Simulation summary

cubic Sc2O3 [Ia-3], Au migration by the interstitial mechanism, path: the lowest for long-range travel, charge +1 | PBEsol (remark: a rival form or path lies close; not checked against measurements) | ΔP_min, lowest principal value of the transition-state elastic dipole tensor less the orientational average of the ground-state one (P > 0 for expansion): -2.1 eV | middle eigenvalue of ΔP = P_saddle − ⟨P_ground state⟩, with ⟨ ⟩ the average over orientations (positive for lattice expansion): 8.4 eV | highest principal value of the activation elastic dipole tensor (saddle point minus orientation-averaged ground state, positive for expansion): 17.1 eV
AlAs, migration of the zinc interstitial, path: the lowest for long-range travel, charge 0 | PBEsol (remark: a rival form or path lies close; not checked against measurements) | ΔP_min, lowest principal value of the transition-state elastic dipole tensor less the orientational average of the ground-state one (P > 0 for expansion): -6.3 eV | middle eigenvalue of ΔP = P_saddle − ⟨P_ground state⟩, with ⟨ ⟩ the average over orientations (positive for lattice expansion): 5.1 eV | highest principal value of the activation elastic dipole tensor (saddle point minus orientation-averaged ground state, positive for expansion): 5.1 eV
C [Fd-3m], Ru migration by the interstitial mechanism, path: the lowest for long-range travel, charge 0 | HSE06 (remark: a change of spin could lower the barrier; a rival form or path lies close; the same calculation in r2SCAN missed its lab check) | ΔP_min, lowest principal value of the transition-state elastic dipole tensor less the orientational average of the ground-state one (P > 0 for expansion): -27.3 eV | middle eigenvalue of ΔP = P_saddle − ⟨P_ground state⟩, with ⟨ ⟩ the average over orientations (positive for lattice expansion): 8.7 eV | highest principal value of the activation elastic dipole tensor (saddle point minus orientation-averaged ground state, positive for expansion): 25.3 eV
monoclinic ZrO2, migration of the platinum interstitial, path: the lowest for long-range travel along one line, charge +2 | HSE06 (remark: a rival form or path lies close; not checked against measurements) | ΔP_min, lowest principal value of the transition-state elastic dipole tensor less the orientational average of the ground-state one (P > 0 for expansion): -1.5 eV | middle eigenvalue of ΔP = P_saddle − ⟨P_ground state⟩, with ⟨ ⟩ the average over orientations (positive for lattice expansion): 16.1 eV | highest principal value of the activation elastic dipole tensor (saddle point minus orientation-averaged ground state, positive for expansion): 19.4 eV
zinc-blende InP [F-43m], Ta migration by the interstitial mechanism, path: the lowest for long-range travel, charge +4 | PBEsol (remark: the same calculation in r2SCAN missed its lab check) | ΔP_min, lowest principal value of the transition-state elastic dipole tensor less the orientational average of the ground-state one (P > 0 for expansion): 0.5 eV | middle eigenvalue of ΔP = P_saddle − ⟨P_ground state⟩, with ⟨ ⟩ the average over orientations (positive for lattice expansion): 3.2 eV | highest principal value of the activation elastic dipole tensor (saddle point minus orientation-averaged ground state, positive for expansion): 3.2 eV
wurtzite BeO, diffusion of beryllium-site indium via beryllium vacancies, path: the lowest for long-range travel within one plane, charge -1 | HSE06 (remark: a rival form or path lies close; not checked against measurements) | ΔP_min, lowest principal value of the transition-state elastic dipole tensor less the orientational average of the ground-state one (P > 0 for expansion): -2.4 eV | middle eigenvalue of ΔP = P_saddle − ⟨P_ground state⟩, with ⟨ ⟩ the average over orientations (positive for lattice expansion): 2.4 eV | highest principal value of the activation elastic dipole tensor (saddle point minus orientation-averaged ground state, positive for expansion): 12.6 eV
tetragonal GeO2, migration of the sulfur interstitial, path: the lowest for long-range travel along one line, charge +2 | r2SCAN (remark: a rival form or path lies close; not checked against measurements) | ΔP_min, lowest principal value of the transition-state elastic dipole tensor less the orientational average of the ground-state one (P > 0 for expansion): -19.1 eV | middle eigenvalue of ΔP = P_saddle − ⟨P_ground state⟩, with ⟨ ⟩ the average over orientations (positive for lattice expansion): -6.9 eV | highest principal value of the activation elastic dipole tensor (saddle point minus orientation-averaged ground state, positive for expansion): 20.6 eV
zinc-blende BN, migration of the germanium interstitial, path: the lowest for long-range travel, charge 0 | HSE06 (remark: not checked against measurements) | ΔP_min, lowest principal value of the transition-state elastic dipole tensor less the orientational average of the ground-state one (P > 0 for expansion): -15.2 eV | middle eigenvalue of ΔP = P_saddle − ⟨P_ground state⟩, with ⟨ ⟩ the average over orientations (positive for lattice expansion): -1.4 eV | highest principal value of the activation elastic dipole tensor (saddle point minus orientation-averaged ground state, positive for expansion): 13.3 eV